## amorphous Ga-Zn-O with Ga:Zn = 2:1, O atom (neighbours Ga at 1.87 Å (which has 4 O), Ga at 1.94 Å (4 O), Zn at 2.06 Å (3 O), Zn at 2.07 Å (5 O); 3.0 Å from the defect) at an O vacancy (charge 0; the missing O was bonded to 2 Ga and 1 Zn; nearest metals Zn at 1.3 Å, Ga at 1.6 Å, Ga at 2.8 Å, Ga at 3.2 Å and Ga at 3.5 Å)
LAK with a full core hole on r2SCAN geometries results
remark: such values missed their lab check; a learned potential made the glass; includes a lasting rearrangement of the glass
shift in the O K-edge absorption threshold with respect to the same atom without the defect: 0.54 eV
shift of the intensity-weighted mean energy of the O K-edge absorption vs. the same atom with the defect absent: 0.08 eV

## a-In–Ga–Zn–O with cation ratio In:Ga:Zn = 1:1:2, O atom (neighbours Ga at 1.85 Å (which has 4 O), Ga at 1.87 Å (4 O), Zn at 1.89 Å (4 O); 3.71 Å from the defect) at an O vacancy (charge 0; the missing O was bonded to 2 Ga and 1 Zn; nearest metals Zn at 1.5 Å, Ga at 1.8 Å, Ga at 2.1 Å, Zn at 3.1 Å and Zn at 3.3 Å)
r2SCAN with a full core hole results
remark: such values missed their lab check; a learned potential made the glass; includes a lasting rearrangement of the glass
shift in the O K-edge absorption threshold with respect to the same atom without the defect: -0.08 eV
shift of the intensity-weighted mean energy of the O K-edge absorption vs. the same atom with the defect absent: 0.37 eV